First-principles data

nickel tantalum selenide NiTa$_{2}$Se$_{6}$, Br at the Se position (Br$_{Se}$) (site 2 of 3) in a sheet, 1 out of 18; HISS (remark: doubtful); work function: 5.13 eV
cesium rubidium gold phosphide CsRbAuP [Ama2, No. 40], neutral Cs-on-Rb antisite defect (Cs$_{Rb}$), cell size N$_{atoms}$ = 32; GGA-PBEsol; computed maximum gap around the Fermi energy: 0.810 eV; computed energy gap between occupied and unoccupied states: 0.810 eV
Ga2Te5 [C2/m]; r2SCAN+D4; V/N: 32.4 Å³/atom
copper indium telluride CuInTe$_{2}$ [I-42d, No. 122], Ni at the In position (Ni$_{In}$), 1 out of 8; GGA-PBEsol (remark: doubtful); total spin moment per cell: 0.110 μB; highest spin moment of any atom: 0.071 μB
ordered In$_{0.8}$Ga$_{0.2}$P$_{0.6}$Sb$_{0.4}$ [Imm2, No. 44]; HSE; V/N: 28.0 Å³/atom
Mg$_{16}$PSe$_{15}$ [Imm2, No. 44]; PBEsol+SOC; highest spin moment of any atom: 0.294 μB; largest orbital moment magnitude on any atom: 0.001 μB
scandium platinum sulfide Sc$_{6}$PtS$_{2}$ [P-62m, No. 189]; r²SCAN; formation energy from the elements: -1.13 eV atom⁻¹
magnesium vanadium oxide MgV$_{2}$O$_{4}$ [I4$_{1}$/amd, No. 141], Na at the Mg position (Na$_{Mg}$), 1 out of 4; GGA-PBEsol (remark: not the ground state); density of electronic states g(E) within roughly 0.4 eV on either side of the Fermi level: 0.649 states/eV per atom; spin polarisation in the vicinity of the Fermi level: 77.67 %; total spin moment per cell: 14.38 μB; highest spin moment of any atom: 1.422 μB
Cs2NaLi3As2 [Pm]; LAK; computed maximum gap around the Fermi energy: 1.064 eV; computed energy gap between occupied and unoccupied states: 1.064 eV
CoPtNi$_{2}$ intermetallic [I-4m2, No. 119]; rev-vdW-DF2 (remark: doubtful: it includes the strain energy of another functional's geometry); formation energy from the elements: -0.06 eV atom⁻¹
RbHg [P-1]; DFT-LDA (remark: doubtful: it includes the strain energy of another functional's geometry); formation energy from the elements: -0.22 eV atom⁻¹
Ti$_{5}$Mn$_{4}$Co intermetallic [P4/mmm, No. 123], (110) surface, film 8.3 angstroms in thickness; BLYP (remark: doubtful); work function: 3.48 eV
ZrRb$_{2}$Br$_{3}$Cl$_{3}$ [Fmm2, No. 42]; r²SCAN (remark: doubtful: the cell and its end members may not have kept one structure); energy of mixing ΔE$_{mix}$ (reference states: Rb$_{2}$ZrBr$_{6}$ and Rb$_{2}$ZrCl$_{6}$, both in space group Fm-3m): 3.232 meV per atom
magnesium lead tin sulfide MgPbSnS$_{3}$ [P3m1, No. 156], neutral Pb monovacancy (V$_{Pb}$), cell size N$_{atoms}$ = 24; r2SCANh; computed maximum gap around the Fermi energy: 1.030 eV; computed energy gap between occupied and unoccupied states: 1.030 eV
ordered TaW$_{0.5}$Mo$_{0.5}$Se$_{4}$ [P-6m2, No. 187]; rVV10; density of electronic states g(E) within roughly 0.4 eV on either side of the Fermi level: 0.398 states/eV per atom
calcium iridium silicide Ca$_{2}$Ir$_{3}$Si [R-3m, No. 166], neutral Ca monovacancy (V$_{Ca}$), 24-site supercell, all Δμ = 0 relative to the elemental phases; HSE (remark: doubtful: it includes the strain energy of another functional's geometry); E$_{f}$: 3.09 eV